Calculated properties

crystal  symmetry  method  result
ZnGaN2  P-4m2  MS2  electronic density of states near the Fermi level (within about 0.4 eV) 0.455 states/eV per atom
Ba2MgS2BrCl  I4mm, tetragonal  r²SCAN0  theoretical band gap 4.49 eV